Calculated properties

Crystal & Case & Method & Bader charge of Zr (ground state) [e] & Change in the Bader charge of Zr (from the perfect crystal) [e] \\
\hline
monoclinic ZrO$_{2}$ & S$_{\mathrm{O}}$, charge 0, on the O site with 3 Zr at 2.05 to 2.16 Å, atom: Zr with 6 O at 2.05 to 2.35 Å and 1 S at 2.40 Å, 2.4 Å from the defect & r²SCAN & 2.55 & -0.11 \\